| crystal | symmetry | theory | result |
|---|---|---|---|
| CoRuAg₁₆ | C2/m, No. 12 | HSE12s | net spin moment 0.22 μB per atom |
| InAl₅As₄P₂ | P3m1, No. 156 | GFN1-xTB (tight binding) | V/N 22.2 Å³/atom |